Simulation summary

According to DFT (LDA), AlBi3Se6 (space group R3m, #160) has a formation energy of -0.4 eV/atom.
At the rMS-RPBEl level, HgW3 (space group Pm-3n, #223) shows a calculated band gap of 0.0 eV.
At the optB88-vdW level, BaHfN2 (space group P4/nmm, #129) shows a volume of 18 Å³/atom.
According to EAM (force field), Au2MoPt2 (space group P-3m1, #164) (+2% uniaxial strain along [1-100]) has a volume of 16 Å³/atom.
At the DFT (r2SCAN) level, wurtzite MgSe (space group P63mc) (+2.4% biaxial strain in the (11-20) plane) shows a calculated band gap of 3.1 eV. When unstrained MgSe (zincblende, F-43m) is measured, the band gap is 4.0 eV.
According to DFT (PBEsol), Ta3B2S (space group P63/mmc) has a lattice constant a of 3.296 Å, a lattice constant c of 16.67 Å, a density of 12.64 g/cm³ and a mean distance to the nearest neighbour of 2.294 Å.
At the MACE-MPA-0 (machine-learned potential) level, ordered BaS0.75Te0.25 (space group Pmmm, #47) shows a formation energy of -2.0 eV/atom.
According to MGGAC, CsIrSe2 (space group R-3m, #166) has a calculated band gap of 1.8 eV.